Calculated properties

At the DFT-PBE level, a C-on-N substitution (site 10 of 16) in ordered Si1.25Ge1.75N4 (P1) (site fraction 1/16) shows an a-axis length of 5.889 Å, a lattice constant b of 8.131 Å, a c lattice constant of 8.125 Å, a ⟨d⟩ from the doped site to its 3 NNs of 1.878 Å and a change in cell volume per atom of 1.219 %.